DFT results

Q: What does r2SCAN shifted to the HSE06 gap give for SrAl12O19 (P63mc)?
A: The E_onset (direct absorption, α = 1/μm) is 7.00 eV, the calculated optical absorption onset relative to Eg is 0.46 eV, the E_onset (direct absorption, α = 10/μm) is 8.37 eV, the α_direct at λ = 589 nm is 0.00 per μm and the theoretical maximum power conversion efficiency of a 0.5 μm thick solar cell from direct absorption is 0.0 %.

Task: estimate the r2SCAN shifted to the HSE06 gap result for Ga2GeO4F2 (Pnma).
Answer: E_onset (direct absorption, α = 1/μm) 5.63 eV, calculated optical absorption onset relative to Eg 0.55 eV, E_onset (direct absorption, α = 10/μm) 6.39 eV, α_direct at λ = 589 nm 0.00 per μm and theoretical maximum power conversion efficiency of a 0.5 μm thick solar cell from direct absorption 0.0 %

Task: estimate the r2SCAN shifted to the HSE06 gap result for AlAg2KF6 (R-3).
Answer: E_onset (direct absorption, α = 1/μm) 5.10 eV, calculated optical absorption onset relative to Eg 0.53 eV, E_onset (direct absorption, α = 10/μm) 7.60 eV, α_direct at λ = 589 nm 0.00 per μm and theoretical maximum power conversion efficiency of a 0.5 μm thick solar cell from direct absorption 0.0 %

Task: estimate the r2SCAN+U shifted to the HSE06 gap result for Co3C2O10Se2 (C2/m).
Answer: E_onset (direct absorption, α = 1/μm) 3.95 eV, calculated optical absorption onset relative to Eg 0.31 eV, E_onset (direct absorption, α = 10/μm) 5.33 eV, α_direct at λ = 589 nm 0.00 per μm and theoretical maximum power conversion efficiency of a 0.5 μm thick solar cell from direct absorption 0.2 %

Task: estimate the r2SCAN shifted to the HSE06 gap result for K2RbGeF8 (P2/m).
Answer: E_onset (direct absorption, α = 1/μm) 4.56 eV, calculated optical absorption onset relative to Eg 0.01 eV, E_onset (direct absorption, α = 10/μm) 4.75 eV, α_direct at λ = 589 nm 0.00 per μm and theoretical maximum power conversion efficiency of a 0.5 μm thick solar cell from direct absorption 0.0 %

Q: What does r2SCAN shifted to the HSE06 gap give for HfTeO5 (C2/c)?
A: The E_onset (direct absorption, α = 1/μm) is 4.93 eV, the calculated optical absorption onset relative to Eg is 1.03 eV, the E_onset (direct absorption, α = 10/μm) is 5.79 eV, the α_direct at λ = 589 nm is 0.00 per μm and the theoretical maximum power conversion efficiency of a 0.5 μm thick solar cell from direct absorption is 0.0 %.

Q: What does r2SCAN+rVV10 shifted to the HSE06 gap give for NH4B5O6(OH)4·2H2O (Aea2)?
A: The E_onset (direct absorption, α = 1/μm) is 8.23 eV, the calculated optical absorption onset relative to Eg is 0.69 eV, the E_onset (direct absorption, α = 10/μm) is 9.50 eV, the α_direct at λ = 589 nm is 0.00 per μm and the theoretical maximum power conversion efficiency of a 0.5 μm thick solar cell from direct absorption is 0.0 %.

Task: estimate the r2SCAN shifted to the HSE06 gap result for Cs2K2NaReO6 (C2/m).
Answer: E_onset (direct absorption, α = 1/μm) 3.96 eV, calculated optical absorption onset relative to Eg 0.52 eV, E_onset (direct absorption, α = 10/μm) 4.20 eV, α_direct at λ = 589 nm 0.00 per μm and theoretical maximum power conversion efficiency of a 0.5 μm thick solar cell from direct absorption 0.2 %

Q: What does r2SCAN+rVV10 shifted to the HSE06 gap give for C15H17NO2 (P-1)?
A: The E_onset (direct absorption, α = 1/μm) is 4.28 eV, the calculated optical absorption onset relative to Eg is 0.00 eV, the E_onset (direct absorption, α = 10/μm) is 4.28 eV, the α_direct at λ = 589 nm is 0.00 per μm and the theoretical maximum power conversion efficiency of a 0.5 μm thick solar cell from direct absorption is 0.0 %.

Task: estimate the r2SCAN+rVV10 shifted to the HSE06 gap result for HgSr2O2I2 (C2/m).
Answer: E_onset (direct absorption, α = 1/μm) 4.38 eV, calculated optical absorption onset relative to Eg 0.54 eV, E_onset (direct absorption, α = 10/μm) 4.86 eV, α_direct at λ = 589 nm 0.00 per μm and theoretical maximum power conversion efficiency of a 0.5 μm thick solar cell from direct absorption 0.0 %

Task: estimate the r2SCAN+rVV10 shifted to the HSE06 gap result for C13H17NO2Se (P-1).
Answer: E_onset (direct absorption, α = 1/μm) 3.10 eV, calculated optical absorption onset relative to Eg 0.13 eV, E_onset (direct absorption, α = 10/μm) 3.64 eV, α_direct at λ = 589 nm 0.00 per μm and theoretical maximum power conversion efficiency of a 0.5 μm thick solar cell from direct absorption 2.5 %

Q: What does r2SCAN+rVV10 shifted to the HSE06 gap give for C8H4FNO2 (P21/c)?
A: The E_onset (direct absorption, α = 1/μm) is 2.85 eV, the calculated optical absorption onset relative to Eg is 0.04 eV, the E_onset (direct absorption, α = 10/μm) is 3.01 eV, the α_direct at λ = 589 nm is 0.00 per μm and the theoretical maximum power conversion efficiency of a 0.5 μm thick solar cell from direct absorption is 6.1 %.

Task: estimate the r2SCAN+U shifted to the HSE06 gap result for K2CrCO7P (P21/m).
Answer: E_onset (direct absorption, α = 1/μm) 4.94 eV, calculated optical absorption onset relative to Eg 0.21 eV, E_onset (direct absorption, α = 10/μm) 5.53 eV, α_direct at λ = 589 nm 0.00 per μm and theoretical maximum power conversion efficiency of a 0.5 μm thick solar cell from direct absorption 0.0 %

Task: estimate the r2SCAN+rVV10 shifted to the HSE06 gap result for C12H12DyNaO12 (C2221) (remark: 4f levels left out).
Answer: E_onset (direct absorption, α = 1/μm) 4.47 eV, calculated optical absorption onset relative to Eg 0.70 eV, E_onset (direct absorption, α = 10/μm) 4.51 eV, α_direct at λ = 589 nm 0.00 per μm and theoretical maximum power conversion efficiency of a 0.5 μm thick solar cell from direct absorption 0.0 %

Task: estimate the r2SCAN+rVV10 shifted to the HSE06 gap result for C6H9N3O5S (Cc).
Answer: E_onset (direct absorption, α = 1/μm) 5.31 eV, calculated optical absorption onset relative to Eg 0.02 eV, E_onset (direct absorption, α = 10/μm) 5.60 eV, α_direct at λ = 589 nm 0.00 per μm and theoretical maximum power conversion efficiency of a 0.5 μm thick solar cell from direct absorption 0.0 %

Task: estimate the r2SCAN shifted to the HSE06 gap result for TaScMg2O6 (R3).
Answer: E_onset (direct absorption, α = 1/μm) 6.25 eV, calculated optical absorption onset relative to Eg 0.14 eV, E_onset (direct absorption, α = 10/μm) 6.33 eV, α_direct at λ = 589 nm 0.00 per μm and theoretical maximum power conversion efficiency of a 0.5 μm thick solar cell from direct absorption 0.0 %

Q: What does r2SCAN shifted to the HSE06 gap give for ZnGeO3 (Pmma)?
A: The E_onset (direct absorption, α = 1/μm) is 4.04 eV, the calculated optical absorption onset relative to Eg is 1.08 eV, the E_onset (direct absorption, α = 10/μm) is 5.20 eV, the α_direct at λ = 589 nm is 0.00 per μm and the theoretical maximum power conversion efficiency of a 0.5 μm thick solar cell from direct absorption is 0.7 %.

Q: What does r2SCAN shifted to the HSE06 gap give for MgBi2O4 (C2/m)?
A: The E_onset (direct absorption, α = 1/μm) is 3.81 eV, the calculated optical absorption onset relative to Eg is 0.58 eV, the E_onset (direct absorption, α = 10/μm) is 4.56 eV, the α_direct at λ = 589 nm is 0.00 per μm and the theoretical maximum power conversion efficiency of a 0.5 μm thick solar cell from direct absorption is 0.2 %.

Task: estimate the r2SCAN+rVV10 shifted to the HSE06 gap result for C17H11N3 (P-1).
Answer: E_onset (direct absorption, α = 1/μm) 3.04 eV, calculated optical absorption onset relative to Eg 0.04 eV, E_onset (direct absorption, α = 10/μm) 3.98 eV, α_direct at λ = 589 nm 0.00 per μm and theoretical maximum power conversion efficiency of a 0.5 μm thick solar cell from direct absorption 3.7 %

Task: estimate the r2SCAN+rVV10 shifted to the HSE06 gap result for C4H7NO6P2S2 (P-1).
Answer: E_onset (direct absorption, α = 1/μm) 3.97 eV, calculated optical absorption onset relative to Eg 0.10 eV, E_onset (direct absorption, α = 10/μm) 4.08 eV, α_direct at λ = 589 nm 0.00 per μm and theoretical maximum power conversion efficiency of a 0.5 μm thick solar cell from direct absorption 0.0 %

Task: estimate the r2SCAN+U+rVV10 shifted to the HSE06 gap result for Co2TeO3Cl2 (P21/m).
Answer: E_onset (direct absorption, α = 1/μm) 4.27 eV, calculated optical absorption onset relative to Eg 0.15 eV, E_onset (direct absorption, α = 10/μm) 4.75 eV, α_direct at λ = 589 nm 0.00 per μm and theoretical maximum power conversion efficiency of a 0.5 μm thick solar cell from direct absorption 0.0 %

Task: estimate the r2SCAN+rVV10 shifted to the HSE06 gap result for AlCuCOCl4 (P-1).
Answer: E_onset (direct absorption, α = 1/μm) 5.51 eV, calculated optical absorption onset relative to Eg 0.01 eV, E_onset (direct absorption, α = 10/μm) 5.56 eV, α_direct at λ = 589 nm 0.00 per μm and theoretical maximum power conversion efficiency of a 0.5 μm thick solar cell from direct absorption 0.0 %

Q: What does r2SCAN shifted to the HSE06 gap give for calcium wolframate (CaWO4) (Cmc21)?
A: The E_onset (direct absorption, α = 1/μm) is 4.08 eV, the calculated optical absorption onset relative to Eg is 0.41 eV, the E_onset (direct absorption, α = 10/μm) is 4.53 eV, the α_direct at λ = 589 nm is 0.00 per μm and the theoretical maximum power conversion efficiency of a 0.5 μm thick solar cell from direct absorption is 0.0 %.

Q: What does r2SCAN+rVV10 shifted to the HSE06 gap give for Tb2NdRb3S6 (C2/m) (remark: 4f levels left out)?
A: The E_onset (direct absorption, α = 1/μm) is 3.71 eV, the calculated optical absorption onset relative to Eg is 0.56 eV, the E_onset (direct absorption, α = 10/μm) is 3.80 eV, the α_direct at λ = 589 nm is 0.00 per μm and the theoretical maximum power conversion efficiency of a 0.5 μm thick solar cell from direct absorption is 0.5 %.

Task: estimate the r2SCAN shifted to the HSE06 gap result for NpCa2Rb3O6 (C2/m).
Answer: E_onset (direct absorption, α = 1/μm) 3.39 eV, calculated optical absorption onset relative to Eg 0.32 eV, E_onset (direct absorption, α = 10/μm) 5.50 eV, α_direct at λ = 589 nm 0.00 per μm and theoretical maximum power conversion efficiency of a 0.5 μm thick solar cell from direct absorption 1.0 %

Task: estimate the r2SCAN shifted to the HSE06 gap result for RbAlSe2O8 (P-3).
Answer: E_onset (direct absorption, α = 1/μm) 6.45 eV, calculated optical absorption onset relative to Eg 0.59 eV, E_onset (direct absorption, α = 10/μm) 6.89 eV, α_direct at λ = 589 nm 0.00 per μm and theoretical maximum power conversion efficiency of a 0.5 μm thick solar cell from direct absorption 0.0 %

Task: estimate the r2SCAN+rVV10 shifted to the HSE06 gap result for magnesium tellurite molybdate (MgMoTeO6) (P21212).
Answer: E_onset (direct absorption, α = 1/μm) 4.29 eV, calculated optical absorption onset relative to Eg 0.10 eV, E_onset (direct absorption, α = 10/μm) 4.39 eV, α_direct at λ = 589 nm 0.00 per μm and theoretical maximum power conversion efficiency of a 0.5 μm thick solar cell from direct absorption 0.0 %

Q: What does r2SCAN shifted to the HSE06 gap give for CaRb2F4 (I4/mmm)?
A: The E_onset (direct absorption, α = 1/μm) is 8.14 eV, the calculated optical absorption onset relative to Eg is 0.07 eV, the E_onset (direct absorption, α = 10/μm) is 9.01 eV, the α_direct at λ = 589 nm is 0.00 per μm and the theoretical maximum power conversion efficiency of a 0.5 μm thick solar cell from direct absorption is 0.0 %.

Q: What does r2SCAN shifted to the HSE06 gap give for Ba(ClO3)2·H2O (C2/c)?
A: The E_onset (direct absorption, α = 1/μm) is 7.15 eV, the calculated optical absorption onset relative to Eg is 0.05 eV, the E_onset (direct absorption, α = 10/μm) is 7.28 eV, the α_direct at λ = 589 nm is 0.00 per μm and the theoretical maximum power conversion efficiency of a 0.5 μm thick solar cell from direct absorption is 0.0 %.

Task: estimate the r2SCAN+rVV10 shifted to the HSE06 gap result for C8H11ClN4S (P-1).
Answer: E_onset (direct absorption, α = 1/μm) 3.93 eV, calculated optical absorption onset relative to Eg 0.09 eV, E_onset (direct absorption, α = 10/μm) 3.99 eV, α_direct at λ = 589 nm 0.00 per μm and theoretical maximum power conversion efficiency of a 0.5 μm thick solar cell from direct absorption 0.1 %

Task: estimate the r2SCAN+rVV10 shifted to the HSE06 gap result for C12H8N2O4S3 (P21212).
Answer: E_onset (direct absorption, α = 1/μm) 3.02 eV, calculated optical absorption onset relative to Eg 0.01 eV, E_onset (direct absorption, α = 10/μm) 3.03 eV, α_direct at λ = 589 nm 0.00 per μm and theoretical maximum power conversion efficiency of a 0.5 μm thick solar cell from direct absorption 4.0 %

Q: What does r2SCAN+rVV10 shifted to the HSE06 gap give for C13H13NO5 (Pc)?
A: The E_onset (direct absorption, α = 1/μm) is 3.69 eV, the calculated optical absorption onset relative to Eg is 0.04 eV, the E_onset (direct absorption, α = 10/μm) is 3.72 eV, the α_direct at λ = 589 nm is 0.00 per μm and the theoretical maximum power conversion efficiency of a 0.5 μm thick solar cell from direct absorption is 0.6 %.